First-principles data

formula; theory; remark; charge state with the lowest formation energy at midgap E_F [e]; stable charge state, max. [e]; lowest stable charge state [e]
an adatom of Ti on free-standing monolayer 2H-WSe2; HSE06; a charge is only barely stable; 1; 2; 0.00